Simulation summary

Sr3MnTiO7 [No. 107], at 600 kelvin by r2SCAN+U -> lattice heat conductivity 3.3 W/mK, κL (isotopically pure) 3.3 W/mK, lattice contribution to the thermal conductivity with 100 nm grains 2.9 W/mK, lattice contribution to the thermal diffusivity 1.1 mm²/s, constant-volume volumetric heat capacity ρc_v 3.12 MJ/(m³ K), anharmonic phonon line width in % of frequency (heat-capacity-weighted average) 6.5